Task: estimate the r2SCAN meta-GGA result for tetragonal La2Zn4AlSi3 (P-4m2).
Answer: nearest neighbours (Zn–Si) 2.42 Å, nearest neighbours (Zn–Al) 2.54 Å and nearest neighbours (La–Si) 3.25 Å

Task: estimate the r2SCAN meta-GGA result for BaRh2As2 (C2/c).
Answer: nearest neighbours (Rh–As) 2.38 Å and nearest neighbours (Ba–As) 3.35 Å